DFT-LDA run on Ca4AgAu3Pb8 in I-42m (remark: doubtful: it includes the strain energy of another functional's geometry) finished: ΔH_mix relative to CaAgPb₂ (P4/nmm) and CaAuPb₂ (P4/nmm) = -1.352 meV atom⁻¹